Compound & Symmetry & Method & Largest spin moment on one atom [μB] \\
\hline
CrLaP$_2$O$_8$ & P$\bar{3}$ & WC & 2.734 \\
VSrSi$_2$O$_7$ & P2$_1$/m & DFT (r2SCAN) & 0.782 \\